Crystal	System	Functional	Remark	Maximum host-atom displacement [Å]	Elastic energy of the host crystal [eV]
subsurface interstitial Si under the stepped Mo(321) surface	1.8 Si atoms/nm², most stable site 2.15 to 4.3 Å deep	rev-vdW-DF2	metastable, as a structure with a displaced host atom lies over 1 eV lower	0.75	4.62